Simulation summary

r²SCAN gives Au4Ba3 [#71] a ⟨q_Bader⟩(Ba) of 1.29 e and a ⟨q_Bader⟩(Au) of -0.97 e. r²SCAN predicts that CoSbS [#29] has a Sb quadrupolar coupling magnitude of 484 MHz, a highest Sb NQR frequency of 145 MHz, an EFG Vzz (S) of 4.47 ×10²¹ V/m², a (Vxx − Vyy)/Vzz at the S site of 0.30, a S quadrupolar coupling magnitude of 7.50 MHz and a highest S NQR frequency of 3.81 MHz. r2SCAN+U predicts that MnV2O10P2 [#14] has a V/N of 11.7 A^3/atom. r2SCAN shifted to the HSE06 gap predicts that ZnBa2TeO6 [#166] has a photon energy at which the direct absorption coefficient reaches 1 μm⁻¹ of 4.54 eV, a computed absorption onset relative to the band gap of 0.69 eV, a photon energy at which the direct absorption coefficient reaches 10 μm⁻¹ of 4.97 eV, a direct optical absorption coefficient α at λ = 589 nm of 0.00 per μm and a η_max of an ideal 0.5 μm thick solar cell (direct transitions only) of 0.0 %. r²SCAN predicts that Ga4Mg4Ba [#137] has a V/N of 23.4 A^3/atom. r²SCAN gives BaSrAgGe3 [Fmmm] a Ge 4p orbital occupancy per atom of 3.4 and an occupied Ge 4p band center relative to the Fermi level of -2.76 eV. r²SCAN gives GaNi2La5 [#140] an EFG Vzz (Ni) of -4.49 ×10²¹ V/m², a (Vxx − Vyy)/Vzz at the Ni site of 0.11, a Ni quadrupolar coupling magnitude of 17.6 MHz, a highest Ni NQR frequency of 8.82 MHz, an EFG Vzz (Ga) of -1.76 ×10²¹ V/m² and a (Vxx − Vyy)/Vzz at the Ga site of 0.00. r²SCAN gives Zn3AgBa4 [#25] a B0 of 22 GPa.